Simulation summary

Co$_{7}$Ti$_{4}$Ge$_{6}$ (Im-3m), Nb replacing Ti (Nb$_{Ti}$), substituted fraction x = 1/8 | r2SCAN+rVV10 | substitution energy E$_{sub}$ 0.92 eV
CoPt2O6 (P-31m), (11-20) surface, 10.2 Å film | HISS (remark: doubtful) | conduction band minimum below the vacuum level 5.69 eV
MoNbS$_{3}$Se (Cm) | rVV10 | lattice parameter a 12.49 angstrom | unit-cell edge length b 3.339 angstrom | c-axis lattice parameter 11.55 angstrom | mass density 5.055 g cm⁻³ | mean nearest-neighbour (NN) spacing 2.479 angstrom | β (conventional cell) 97.08 °
Y$_{8}$P$_{3}$S$_{4}$ (C2/m), neutral Y-site vacancy (V$_{Y}$) (next to 2 P and 3 S), simulation box of 30 atoms | vdW-DF-cx | electronic density of states near the Fermi level (within about 0.4 eV) 0.367 states/eV per atom
(1 1 0)-oriented fluorite-type Sn$_{2}$Pt surface, 6.8 Å slab | HSE12s+SOC | electronic density of states near the Fermi level (within about 0.2 eV) 0.510 states/eV per atom
Hf$_3$PdNiAuAl$_3$ (P3), neutral antisite Pd on the Hf sublattice, 27 atoms/cell | r2SCAN meta-GGA | mean radial shift ⟨Δr⟩ of the defect's first neighbours (negative if inward) -0.024 angstrom | largest host-atom relaxation distance 0.249 angstrom
Ga4Al8P11Se (Cm) | GGA-PBEsol | calculated max. energy gap near E$_{F}$ 1.255 eV | calculated energy gap between occupied and unoccupied states 0.000 eV
(1 0 0)-oriented PbFCl-type BaFI surface, 6.9 Å slab | HSE06@PBE | calculated band gap 4.08 eV